First-principles data

At the GGA-PBE level, a 2D sheet of orthorhombic ordered Sn₀.₅Ge₀.₅Se in Pmc2₁ (3L) shows a calculated band gap of 0.47 eV.
At the SevenNet-l3i5 (machine-learned potential) level, tetragonal Pd₅AlI₂ in I4/mmm (remark: doubtful: it includes the strain energy of another functional's geometry) shows a formation energy of -0.44 eV per atom.
According to HSE06@PBE, the (11-20) surface of Cd2PI in R3m (4.3 Å film) has a calculated smallest direct gap of 3.235 eV.
At the DFT-LDA level, the (010) surface of W3Mo in Cmmm (8.9 Å film) shows a work function of 5.02 eV.